Task: estimate the HSE06 + one-dimensional multiphonon theory result for the point defect Mo_i in gallium nitride (GaN) (total magnetic moment 3 μB for q = +3 and 2 μB for q = +2) (remark: the repulsion is overstated; such values missed their lab check badly, and real capture can be far faster).
Answer: hole capture cross-section σ_p at 300 K via direct multiphonon emission, defect charge q = +2 before capture 1.2e-22 cm², hole capture cross-section σ_p at 150 K via direct multiphonon emission, defect charge q = +2 before capture 1.7e-24 cm², hole capture cross-section σ_p at 450 K via direct multiphonon emission, defect charge q = +2 before capture 1.4e-21 cm², hole capture coefficient C_p at 300 K by direct multiphonon capture, initial charge state +2 1.2e-15 cm³/s and activation energy of the hole capture cross section near 300 K for charge state +2 0.16 eV

Task: estimate the HSE06 + one-dimensional multiphonon theory result for Tc on the Hf site in monoclinic hafnia (space group P2₁/c) (total spin moment of 0 μB in the -3 charge state and 1 μB in the -4 charge state, with a metastable structure in the -3 charge state) (remark: one charge is never the lowest (negative U); a lower electronic state was found; the repulsion is overstated; such values missed their lab check badly, and real capture can be far faster).
Answer: electron trapping cross-section at 300 K, direct multiphonon mechanism, trap charge -3 before capture 2.5e-22 cm², electron trapping cross-section at 150 K, direct multiphonon mechanism, trap charge -3 before capture 1.8e-24 cm², electron trapping cross-section at 450 K, direct multiphonon mechanism, trap charge -3 before capture 3.2e-21 cm², direct multiphonon rate coefficient for electron capture at T = 300 K into the defect with initial charge q = -3 2.3e-15 cm³/s and thermal activation energy of σ_n near 300 K, electron capture at q = -3 0.17 eV

Task: estimate the r2SCAN + one-dimensional multiphonon theory with HSE06 coupling result for F on O's site in alpha-quartz SiO2 (space group P3221) (net spin 1 μB at charge 0 and 0 μB at charge -1, in a metastable form at charge -1) (remark: one charge is never the lowest (negative U); near or past the s-wave limit, so it only shows fast capture; such values missed their lab check badly, and real capture can be far faster).
Answer: electron trapping cross-section at 300 K, direct multiphonon mechanism, trap charge 0 before capture 9.3e-14 cm²

Task: estimate the HSE06 + one-dimensional multiphonon theory result for Au_Si-H_i in silicon (Si) (total magnetic moment 1 μB for q = -1 and 0 μB for q = -2) (remark: the carrier changes its orbital on the way; such values missed their lab check badly, and real capture can be far faster).
Answer: electron trapping cross-section at 300 K, direct multiphonon mechanism, trap charge -1 before capture 2.4e-17 cm², electron trapping cross-section at 150 K, direct multiphonon mechanism, trap charge -1 before capture 1.3e-17 cm², electron trapping cross-section at 450 K, direct multiphonon mechanism, trap charge -1 before capture 2.9e-17 cm², direct multiphonon rate coefficient for electron capture at T = 300 K into the defect with initial charge q = -1 4.9e-10 cm³/s and thermal activation energy of σ_n near 300 K, electron capture at q = -1 0.02 eV